DFT results

[LDA] TiSSe, sheet (remark: doubtful): valence band maximum below the vacuum level = 6.50 eV
[PBE+D2] Sb2Se2Te [R3m, No. 160], 2D form, 3-layer slab (remark: doubtful): valence band maximum below the vacuum level = 5.39 eV
[LDA] MgZn3O4 [P3m1, No. 156], (11-20) facet, 4.8 Å slab: electron affinity = 4.20 eV
[PET-MAD-S 1.6 (machine-learned potential)] chalcopyrite MgSiN2, (110) facet, 8.2 Å slab: specific surface energy = 2.20 J/m²
[PBEsol] Sr2RuSnO6 [I4/m, No. 87], gallium replacing ruthenium, sublattice concentration 1/4: a-axis length = 5.572 Å, unit-cell parameter c = 8.088 Å, avg. dopant–NN distance (6 neighbors) = 1.993 Å, lattice volume change on a per-atom basis = -0.506 %
[GFN1-xTB (tight binding)] NbW3S4Se4 [P3m1, No. 156]: density of states within about 0.4 eV of the Fermi energy = 0.294 states/eV per atom
[HSE06@PBE] Ga2TeSe [P3m1, No. 156], 2D form, 2-layer slab (remark: doubtful): electron affinity = 4.21 eV
[PBEsol] ZnCdV2O7 [C2]: bulk modulus B = 102 GPa